Calculated properties

* GeSi3 (P-4m2), point defect Cr_{Ge}, an ordered alloy: DFT (r2SCAN) distance from the Cr atom to its nearest neighbour, Si (charge 0) 2.41 Å, displacement of the Cr atom from the lattice site (charge 0) 0.06 Å, distance from the Cr atom to its nearest neighbour, Si (charge -1) 2.41 Å, displacement of the Cr atom from the lattice site (charge -1) 0.06 Å